Calculated properties

| Crystal | Space group | Functional | Remark | K0 [GPa] |
|---|---|---|---|---|
| Cs4BaSr3Bi4 intermetallic | #121 | PBEsol | - | 14 |
| CrHfAs2 (chromium hafnium arsenide) | #164 | PET-OMat-S (machine-learned potential) | - | 103 |
| Ga3In2P3S3 | #25 | PBEsol | - | 47 |
| Nb6CuAg3 intermetallic | #38 | PBEsol | doubtful: it relaxed to a cell whose proportions differ from the given one's by over 8% | 167 |
| KLiZnTe2 | I-4m2 | PET-OMat-S (machine-learned potential) | - | 20 |
| LaRuRh2B (lanthanum ruthenium rhodium boride) | #123 | PBEsol | - | 190 |
| Sr2CaInC (strontium calcium indium carbide) | #123 | HSE06 | - | 34 |
| KRbAl2O4 (potassium rubidium aluminum oxide) | #82 | PBEsol | - | 72 |
| CoCu5 intermetallic | #65 | EAM (force field) | - | 132 |
| AuNa4IBrCl | #10 | SevenNet-l3i5 (machine-learned potential) | - | 17 |
| Nb3Co intermetallic | #225 | optB88-vdW | - | 187 |
| CaO4Br2 | #68 | MACE-MPA-0+D3(BJ) (machine-learned potential) | - | 20 |